Simulation summary

Within optB86b-vdW, SrScCuSeTe₂ (Cmcm) (remark: doubtful: it includes the strain energy of another functional's geometry) is found to have a formation energy from the elements of -1.3 eV/atom.
A neutral copper vacancy (V_{Cu}) (site 1 of 3) in ordered CuIn₀.₅Al₀.₅O₂ (C2/m) (32-atom simulation cell, with respect to the elemental phases) was studied in r²SCAN, where its energy of formation equals 1.2 eV.